First-principles data

crystal & symmetry & system & functional & remark & highest optical phonon frequency at Γ [cm⁻¹] \\
\hline
Li2InI3 & P-4m2 & at 4 GPa & r2SCAN+D3(BJ)-ATM & without LO-TO splitting & 436 \\